Calculated properties

Bi<sub>2</sub>S<sub>3</sub> (space group C2/m, no. 12) / r²SCAN+rVV10 shifted to the HSE06 gap / refractive index at 589 nm in a direction 22° from the a axis 3.77 / principal refractive index at 589 nm (axis inclined 16° to c) 4.17 / RI at 589 nm (along b) 4.18
SrTlAsS<sub>4</sub> (space group P2<sub>1</sub>/m, no. 11) / r²SCAN+rVV10 shifted to the HSE06 gap / refractive index at 589 nm in a direction 30° from the a axis 2.45 / RI at 589 nm (along b) 2.46 / principal refractive index at 589 nm (axis inclined 13° to c) 2.56
LiCoC<sub>2</sub>O<sub>6</sub> (space group R-3, no. 148) / r²SCAN+U shifted to the HSE06 gap / ordinary-ray index of refraction at a wavelength of 589 nm 2.17 / refractive index at 589 nm for light polarized along c 1.77
Y2HfO5 (space group Cmcm) / r²SCAN shifted to the HSE06 gap / real part of the refractive index for E ∥ a at 589 nm 1.86 / RI at 589 nm (along b) 1.89 / refractive index at 589 nm for light polarized along c 1.88
NpZn<sub>2</sub>HgO<sub>6</sub> (space group P-1, no. 2) / r²SCAN shifted to the HSE06 gap / refractive index approximately perpendicular to (001) at a wavelength of 589 nm 1.99 / refractive index at 589 nm in a direction 50° from the a axis 2.10 / refractive index n at 33° from [010] (λ = 589 nm) 2.22
K<sub>2</sub>CoCr<sub>4</sub>O<sub>14</sub>·2H<sub>2</sub>O (space group P-1, no. 2) / r²SCAN+U shifted to the HSE06 gap / refractive index at 589 nm in a direction 31° from the a axis 2.01 / refractive index n at 28° from [010] (λ = 589 nm) 2.14 / principal refractive index at 589 nm (axis inclined 36° to c) 2.18
AgTiS<sub>2</sub>O<sub>8</sub> (space group C2/m, no. 12) / r²SCAN+U shifted to the HSE06 gap / refractive index n at 7° from [010] (λ = 589 nm) 1.74 / principal refractive index at 589 nm (axis inclined 38° to c) 1.75 / refractive index at 589 nm in a direction 39° from the a axis 1.75
Mo<sub>3</sub>MgS<sub>4</sub> (space group P-1, no. 2) / r²SCAN shifted to the HSE06 gap / refractive index n at 41° from [010] (λ = 589 nm) 4.13 / refractive index at 589 nm in a direction 40° from the a axis 4.32 / principal refractive index at 589 nm (axis inclined 47° to c) 4.74
Pu<sub>2</sub>BaCl<sub>8</sub> (space group P-1, no. 2) / r²SCAN+rVV10 shifted to the HSE06 gap / refractive index at 589 nm in a direction 54° from the a axis 1.86 / refractive index n at 38° from [010] (λ = 589 nm) 1.89 / principal refractive index at 589 nm (axis inclined 32° to c) 1.91
Sn<sub>2</sub>NdBaS<sub>6</sub> (space group Pmc2<sub>1</sub>, no. 26) / r²SCAN shifted to the HSE06 gap / real part of the refractive index for E ∥ a at 589 nm 2.96 / RI at 589 nm (along b) 2.97 / refractive index at 589 nm for light polarized along c 2.98
AcNaPo<sub>2</sub> (space group R-3m, no. 166) / r²SCAN shifted to the HSE06 gap + SOC / ordinary-ray index of refraction at a wavelength of 589 nm 4.06 / refractive index at 589 nm for light polarized along c 3.22
double perovskite Ca<sub>2</sub>NaIO<sub>6</sub> / r²SCAN shifted to the HSE06 gap / principal refractive index at 589 nm (axis inclined 15° to c) 1.79 / RI at 589 nm (along b) 1.80 / refractive index at 589 nm in a direction 19° from the a axis 1.81
RaLuAgS3 (space group C2/m) / r²SCAN shifted to the HSE06 gap / index of refraction for 589 nm light polarized perpendicular to the bc-plane 2.53 / refractive index at 589 nm for light polarized along c 2.58 / RI at 589 nm (along b) 2.62
Al<sub>2</sub>ZnTe<sub>4</sub> (space group P-42m, no. 111) / r²SCAN+rVV10 shifted to the HSE06 gap / ordinary-ray index of refraction at a wavelength of 589 nm 2.99 / refractive index at 589 nm for light polarized along c 3.01
C<sub>13</sub>H<sub>13</sub>FN<sub>2</sub>O<sub>3</sub> (space group P-1, no. 2) / r²SCAN+rVV10 shifted to the HSE06 gap / refractive index at 589 nm in a direction 22° from the a axis 1.51 / refractive index n at 52° from [010] (λ = 589 nm) 1.81 / refractive index n at 44° from [010] (λ = 589 nm) 2.27
BeTe (space group R-3m, no. 166) / r²SCAN+rVV10 shifted to the HSE06 gap / ordinary-ray index of refraction at a wavelength of 589 nm 2.64 / refractive index at 589 nm for light polarized along c 2.57 [observed: BeTe (F-43m): refractive index = 2.65 (at 589 nm)]